Calculated properties

tetragonal CrIr5 (P4/mmm), (110) surface, d_slab = 3.8 Å; r²SCAN (remark: doubtful: the cells may be in different spin or electronic states, so their differences needn't come from the stated change); density of states within about 0.2 eV of the Fermi level: 1.740 states/eV per atom
trigonal CdZn2Se3 (P3m1), (11-20) surface, d_slab = 6.1 Å; r²SCAN; mean distance to the nearest neighbour: 2.440 Å; distance between the film's outermost nuclei: 4.720 Å; shortest distance between two atoms: 2.381 Å
monoclinic Pt2NiCuAl6 (Cm), Au_Pt (next to 8 Al, 2 Cu and 1 Pt), sublattice concentration 1/6; SevenNet-l3i5 (machine-learned potential); substitution energy: 1.62 eV
triclinic Na2ZrGe2SO6 (P1), close dopant pair; r2SCAN+D3(BJ) (remark: doubtful: the reference from which the result counts may be unsound); interaction energy of the pair (negative for attraction): 0.212 eV
orthorhombic PdNi2B (Cmcm), (010) surface, d_slab = 8.3 Å; optB88-vdW; work function: 4.70 eV
tetragonal CePdAl3, (100) surface, d_slab = 6.4 Å; r2SCAN+D3(BJ); work function: 3.99 eV
monoclinic ordered Zr0.5Ti0.5Te2 (P2/m), Sc_Zr, sublattice concentration 1/4; LDA; density of states within about 0.4 eV of the Fermi level: 0.399 states/eV per atom
orthorhombic YWN3 (Cmcm), (001) surface, d_slab = 9.0 Å; r2SCAN+rVV10+SOC; theoretical band gap: 1.79 eV
hexagonal tantalum diselenide (P-6m2), Sb_Ta (site 1 of 3), sublattice concentration 1/12; r²SCAN; density of states within about 0.4 eV of the Fermi level: 0.588 states/eV per atom
monoclinic ordered In0.5GaAl0.5S3 (C2/c); HSE06; volume: 20.4 Å³ per atom
monoclinic SnPt7Al4 (Cm), well-separated dopants; PBEsol (remark: doubtful: the reference from which the result counts may be unsound); interaction energy of the pair (negative for attraction): 0.965 eV
orthorhombic perovskite zinc metagermanate, Ga_Zn, sublattice concentration 1/8; HSE06; theoretical widest gap near the Fermi level: 3.431 eV; theoretical gap between filled and empty levels: 0.000 eV
cubic MoMn2Al (Fm-3m), Mo_Mn⁰, 32-atom supercell, elemental reference states; PET-OMat-S (machine-learned potential); defect formation energy: 0.94 eV
trigonal MnNiSe2 (P-3m1), Ar_i⁰, 36 atoms/cell; HSE06 (remark: doubtful); net spin moment of the cell: 27 μB; largest spin moment on one atom: 4.405 μB
Cr23C6 (Fm-3m), S substituting for C, 1 in 6; PBEsol; density of states within about 0.4 eV of the Fermi level: 0.893 states/eV per atom
hexagonal HfMnPd6 (P63/mmc), Co_Mn, sublattice concentration 1/4; PBEsol; density of states within about 0.4 eV of the Fermi level: 0.755 states/eV per atom; spin polarisation near the Fermi level: -1.72 %; net spin moment of the cell: 14.53 μB; largest spin moment on one atom: 3.906 μB